DFT results

When ZrNa2Br6 in Fm-3m is calculated with rev-vdW-DF2, the calculated minimum vertical band gap is 2.439 eV.

We ran r²SCAN+D3(BJ) on Pt2TaS3Se3 in P3m1 and found that its electronic DOS in a window of about ±0.2 eV centered on the Fermi energy is 0.242 states/eV per atom.

When AlGa3As2P2 in Pmm2 is calculated with DFT (PBEsol), the average volume per atom is 21.4 Å³ per atom.

When Pd2Nb in Immm is calculated with HSE03, the electronic DOS in a window of about ±0.2 eV centered on the Fermi energy is 0.518 states/eV per atom and the Fermi velocity averaged over the Fermi surface is 6.362 10⁵ m/s.

We ran MACE-MPA-0 (machine-learned potential) on SnCuHf in P6_3mc (+2% uniaxial strain along [1-100], other dimensions held) (remark: without LO-TO splitting) and found that its highest-frequency Γ mode without LO–TO splitting is 196 1/cm.

We ran DFT (PBEsol) on InPtRh2 in I4/mmm and found that its in-plane ρλ product is 8.514 10⁻¹⁶ Ω m², its ρλ figure of merit for c-axis transport is 13.00 10⁻¹⁶ Ω m², its Poisson's ratio (Hill) is 0.336, its isotropic aggregate VP is 4.867 km s⁻¹, its transverse acoustic velocity vT in polycrystalline form is 2.417 km s⁻¹ and its Debye characteristic temperature from elastic data is 325.8 K.

When Zn2MgO3 in P3m1 is calculated with PET-OMAD-S (machine-learned potential), the G_VRH is 41.49 GPa, the Young's modulus (Voigt–Reuss–Hill average) is 112.8 GPa, the C11 is 208.5 GPa, the C12 is 106.6 GPa, the C13 is 89.26 GPa and the C33 is 216.7 GPa.

We ran DFT (r2SCAN) on GeSi2 in P3m1 (+2.4% uniaxial strain along [0001], other dimensions held) and found that its calculated minimum vertical band gap is 1.561 eV.